DFT results

| compound | symmetry | case | theory | remark | CBM effective mass [m0] |
|---|---|---|---|---|---|
| Cs2AlH5 | P4/mmm | - | optB88-vdW | - | 0.64 |
| BaNiSe2O8 | R-3 | - | LAK | - | 0.51 |
| C6H4ClNO | P2_1 | - | r2SCAN+D4 | doubtful | 4.21 |
| ZrTi3O8 | Pm | +1.2% uniaxial strain along [010] | SG4 | doubtful | 3.60 |
| SnZr2S3Se3 | R3 | - | r2SCAN+D3(BJ) | - | 0.56 |
| Ba2CaF6 | I4/mmm | - | DFT (r2SCAN) | - | 0.63 |
| SrAg2S2 | I4_1/amd | - | mBEEF | doubtful: the result may have an error that comes from the set-up or the analysis | 0.37 |
| Ba2LaBiO6 | R-3 | - | hybrid DFT (HSE06) | - | 0.49 |